Calculated properties

Within rVV10, C4H8N2O2Se [P-1] (remark: doubtful) is found to have a mean electron mass of 3.47 m_e. Within PBEsol, BiPTe$_2$S$_4$ [P1] is found to have a mean electron mass of 1.27 m_e.